Calculated properties

* baddeleyite-type HfO2, nearest-neighbor Li_i–Sr_Hf pair, total magnetic moment 1 μB for q = 0 and 0 μB for q = -1, metastable configuration at q = -1: DD-r2SCAN (remark: one charge is never the lowest (negative U); such values missed their lab check) vertical PL energy, conduction band electron captured by the defect at q = 0 3.45 eV
* the gas-phase ligand exchange ZnCl2 + SiH2I2 → ZnClI + SiH2ClI: r2SCAN-D4//ωB97X-D3(BJ) (remark: not checked against measurements) enthalpy change from reactants to products at 298 K -36.6 kJ/mol